Computed values

KNa2YI6 in R3, neutral H at an interstitial site (H_{i}), relative to the pure elements, supercell of 30 atoms by r2SCAN -> E_form 2.00 eV
Zr4CuC2 in Cmcm, neutral B at an interstitial site (B_{i}), relative to the pure elements, supercell of 28 atoms by r2SCAN+SOC (remark: doubtful: it includes the strain energy of another functional's geometry) -> E_form 1.04 eV
LaAg3Zn2 in P6/mmm, neutral Ag vacancy (V_{Ag}), relative to the pure elements, supercell of 36 atoms by LDA (remark: doubtful: it includes the strain energy of another functional's geometry) -> E_form 1.33 eV
CdSn6ZnO8 in Pm, neutral O vacancy (V_{O}) (site 6 of 8), relative to the pure elements, supercell of 32 atoms by r2SCAN+D3(BJ) -> E_form 3.11 eV
KCdSbCl6 in P312, neutral Sb self-interstitial (Sb_{i}), relative to the pure elements, supercell of 27 atoms by r2SCAN -> E_form 1.95 eV
Ca3Mg2Al in Cmmm, neutral Ca vacancy (next to 3 Al, 6 Ca and 5 Mg), 36-atom cell, from the pure elements by LDA (remark: doubtful: it includes the strain energy of another functional's geometry) -> E_form 1.70 eV
CaFe4Al8 in C2/m, neutral N interstitial, 26-atom cell, from the pure elements by r2SCAN (remark: doubtful: it includes the strain energy of another functional's geometry) -> E_form -0.89 eV
Fe2Co in I4/mmm, neutral Co vacancy (V_{Co}), 27-site supercell, μ_Co at the Co-rich limit by SevenNet-0 (machine-learned potential) (remark: doubtful: it relaxed to a cell whose proportions differ from the given one's by over 8%) -> E_form 1.77 eV
La3RhAg2In3 in P31m, neutral Ag vacancy (V_{Ag}), relative to the pure elements, supercell of 27 atoms by SOGGA (remark: doubtful: it includes the strain energy of another functional's geometry) -> E_form 1.06 eV
Hf3Ti2Sb3 in P63/mcm, neutral Hf on the Ti site (Hf_{Ti}), relative to the pure elements, supercell of 32 atoms by PBEsol -> E_form 0.33 eV
Ga2Al4AsSb5 in Pmm2, neutral Li at an interstitial site (Li_{i}), relative to the pure elements, supercell of 24 atoms by PBEsol+D3(BJ) (remark: doubtful: it includes the strain energy of another functional's geometry) -> E_form -0.18 eV
La4As2SbBi in P2/m, neutral H at an interstitial site (H_{i}), relative to the pure elements, supercell of 32 atoms by MACE-MPA-0 (machine-learned potential) -> E_form 0.14 eV
Rb2MgMnF6 in P4/mmm, neutral Rb self-interstitial (Rb_{i}), relative to the pure elements, supercell of 30 atoms by PBEsol (remark: not the ground state) -> E_form 5.06 eV
Ga5Al2P7 in R3m, neutral Li interstitial, 42-atom cell, from the pure elements by r2SCAN+D4 -> E_form 0.81 eV
MnNi6Zn in P4/mmm, neutral Ni vacancy (V_{Ni}) (site 2 of 2), relative to the pure elements, supercell of 32 atoms by optB88-vdW (remark: doubtful: it includes the strain energy of another functional's geometry) -> E_form 1.43 eV
Sc6Ir5Pt in Cmmm, neutral Sc on the Ir site (Sc_{Ir}) (site 3 of 3), relative to the pure elements, supercell of 36 atoms by HSE06 (remark: doubtful: it includes the strain energy of another functional's geometry) -> E_form 2.53 eV
K2SrThS4 in P2/m, neutral K vacancy (site 2 of 2), 48-atom cell, from the pure elements by LDA (remark: doubtful: it includes the strain energy of another functional's geometry) -> E_form 4.10 eV
W2SSe2Te in P3m1, neutral Se vacancy (site 1 of 2), 24-atom cell, from the pure elements by mBEEF (remark: doubtful: it includes the strain energy of another functional's geometry) -> E_form 2.74 eV
Rh7Ni in Fm-3m, neutral Rh vacancy (V_{Rh}) (next to 2 Ni and 10 Rh), 32-site supercell, μ_Ni at the Ni-rich limit by OFR2 (remark: doubtful: it includes the strain energy of another functional's geometry) -> E_form 1.92 eV
Pt7Ag in Fm-3m, neutral Ag vacancy (V_{Ag}), 32-site supercell, μ_Pt at the Pt-rich limit by PBEsol -> E_form 0.57 eV
Ir6Zn5Ge in Cmmm, neutral Zn vacancy (V_{Zn}) (site 3 of 3), relative to the pure elements, supercell of 36 atoms by MACE-MPA-0 (machine-learned potential) -> E_form 2.07 eV
Sr2IrCoSi2 in P-4m2, neutral Ar at an interstitial site (Ar_{i}), relative to the pure elements, supercell of 24 atoms by r2SCAN -> E_form 1.80 eV
Y9In3O2 in P-3m1, neutral Y vacancy (V_{Y}) (14-fold site), relative to the pure elements, supercell of 28 atoms by r2SCAN -> E_form 0.98 eV
Mg4Pt2Ag in R-3m, neutral H interstitial, 28-atom cell, from the pure elements by TM (remark: doubtful: it includes the strain energy of another functional's geometry) -> E_form -0.09 eV
ScAu4Zn2Al in R-3m, neutral Al on the Sc site (Al_{Sc}), relative to the pure elements, supercell of 32 atoms by PET-OMAD-S (machine-learned potential) -> E_form 1.60 eV
RhPd4 in R-3m, neutral Pd vacancy (V_{Pd}) (next to 9 Pd and 3 Rh), 35-site supercell, μ_Pd at the Pd-rich limit by r2SCAN -> E_form 1.22 eV
AgIn2Ga9 in P4/mmm, neutral Ga vacancy (V_{Ga}) (site 2 of 4), relative to the pure elements, supercell of 24 atoms by MACE-MPA-0 (machine-learned potential) -> E_form 0.05 eV
CaVB4 in P6/mmm, neutral B vacancy (Vac_{B}), relative to the pure elements, supercell of 24 atoms by PBEsol -> E_form 2.95 eV
Sc2ZrGaN in P4/mmm, neutral Ga vacancy (V_{Ga}), relative to the pure elements, supercell of 40 atoms by HSE06 (remark: doubtful: it includes the strain energy of another functional's geometry) -> E_form 3.89 eV
InGa7As2Sb6 in P1, neutral As vacancy (V_{As}) (next to 2 Ga and 2 In), relative to the pure elements, supercell of 32 atoms by SG4 (remark: doubtful: it includes the strain energy of another functional's geometry) -> E_form 2.12 eV
Mo5CuAl2 in P-4m2, neutral Mo on the Cu site (Mo_{Cu}), relative to the pure elements, supercell of 32 atoms by r2SCAN -> E_form -1.61 eV
BaSrSi in Pnma, neutral Sr vacancy (V_{Sr}), relative to the pure elements, supercell of 24 atoms by PBEsol -> E_form 2.30 eV